{"compound": "interstitial fluorine in amorphous Ga2O3", "system": "at a site where it rests at charge -1 as a fluoride ion, with F bonded to Ga at 1.86 Å, Ga at 2.23 Å, Fermi level at the conduction band minimum, against ½F2", "method": "DD-PBE0", "remark": "a learned potential made the glass; not checked against measurements; one site in one model", "formation energy (charge -1) [eV]": -4.01}
{"compound": "TaSi2", "space_group": "P6222", "system": "Mg on Ta's site at the stacking fault on (0001), with a shift of 1/6[2-1-10]", "method": "PBEsol on r²SCAN geometries", "remark": "not checked against measurements", "segregation energy (on the site nearest the fault plane, negative if bound) [eV]": 0.234, "segregation energy (on the lowest site near the fault, negative if bound) [eV]": 0.067}